| compound | symmetry | system | method | remark | result | expt. |
|---|---|---|---|---|---|---|
| rock salt zinc oxide | - | -0.5% [111] uniaxial strain | HSE | - | calculated smallest direct gap 3.901 eV; energy relative to the unstrained cell 0.167 meV/atom; uniaxial stress, positive in tension -1.268 GPa | unstrained ZnO (wurtzite, P63mc): band gap 3.2 eV |
| cubic cesium cadmium chloride | Pm-3m, cubic | - | r²SCAN | without LO-TO splitting | top optical phonon 235 cm-1 | - |
| ZrNb3Si2 | Fmm2, orthorhombic | +2% equibiaxial strain in (010) | GGA-PBEsol | - | volume 17 Å³/atom | - |
| MgGeIn2Ga2O8 | Cm | - | r²SCAN | - | calculated smallest direct gap 2.521 eV | - |
| NaCaLaBr6 | P3, trigonal | same cell size and shape as NaSrLaBr6 | evGW0@r2SCAN | - | calculated band gap 6.6 eV | - |
| Rb3ReO4 | Imm2, orthorhombic | +1.2% [001] uniaxial strain | r²SCAN | - | median energy of the optical transitions 7.231 eV; energy relative to the unstrained cell 0.178 meV/atom; uniaxial stress, positive in tension 0.347 GPa | - |
| Y4S3O4 | Amm2, orthorhombic | at a pressure of 4.5 GPa | LDA | - | calculated smallest direct gap 2.060 eV | - |
| Zr2I4BrCl | Pm | at 6 GPa | r2SCAN+D3(BJ) | - | lattice constant a 6.579 Å; lattice constant b 6.131 Å; lattice constant c 6.510 Å; density 5.786 g/cm³; mean distance to the nearest neighbour 2.709 Å; shortest distance from I to its first shell of neighbours 2.828 Å | - |
| YP5 | P21/m | +3% uniaxial strain along [100] | r²SCAN | - | calculated smallest direct gap 0.969 eV | - |
| Au3Ge | Pm-3m, cubic | - | LDA | - | volume 17 Å³/atom | - |
| MoMnSe4 | C2/m | - | rev-vdW-DF2 | - | energy of formation -0.4 eV/atom | - |
| Rb3TeO3F3 | R3, rhombohedral | - | r²SCAN | - | calculated smallest direct gap 3.444 eV | - |